DFT results

Crystal & Symmetry & Theory & Result \\
\hline
Ti₂Zn₃In₃ & Pmmm & r2SCAN & Bader volume averaged over Ti sites 12.3 Å³; Bader volume averaged over Zn sites 17.0 Å³; Bader volume averaged over In sites 21.5 Å³ \\
Na₁₄Mg₂O₉ & P3̄ & r2SCAN & Bader volume averaged over Na sites 9.2 Å³; Bader volume averaged over Mg sites 5.3 Å³; Bader volume averaged over O sites 22.9 Å³ \\